Calculated properties

Compound & Symmetry & Case & Method & Remark & Result & experimental value \\
\hline
chalcopyrite SnZnAs₂ & No. 122 & rhenium dopant on a tin site, sublattice concentration 1/8 & SCAN+rVV10 & - & net spin magnetisation per cell 0.998 μ_B; largest atomic spin magnetic moment 0.709 μ_B & - \\
Br5 Fr2 Na3(010) surface & C2/m & 7.0 Å film & HSE12 & - & ionization energy 6.58 eV & - \\
Ca2Ag4ZnAl3 & P-4m2 & Pb substituting for Ag (site 3 of 3), 1 in 16 & DFT (PBEsol) & - & substitution energy E$_{sub}$ 0.14 eV & - \\
InAl2B2As5 & R3m & (11-20) surface, 5.7 Å film & DFT (PBEsol) & - & surface formation energy 0.40 J/m² & - \\
H2 S1 Se1 Y2 & P$\bar{3}$m1 & - & r2SCAN+rVV10 & - & direction-averaged hole mass m$_{h}$ (harmonic mean) 0.254 m₀ & - \\
ZnO & R3m & neutral Zn vacancy (site 1 of 4), 32-atom cell & DFT (PBEsol) & doubtful: the moment doesn't fit the electron count, so bands are partly filled on this k-mesh & calculated largest gap near E$_{F}$ 0.812 eV; calculated energy gap between occupied and unoccupied states 0.000 eV & undoped ZnO (P63mc): band gap = 3.4 eV (298 K) \\
Al2 In3 N2 P3(100) surface & Imm2 & 3.8 Å film & HSE06 hybrid DFT & - & calculated direct band gap 1.651 eV & - \\
Mo2 Se6 V1 & Cm & - & rVV10 & - & electronic density of states near the Fermi level (within about 0.4 eV) 0.411 states/eV per atom; spin polarisation of the electronic states near the Fermi level -9.81 %; largest atomic spin magnetic moment 0.496 μ_B & - \\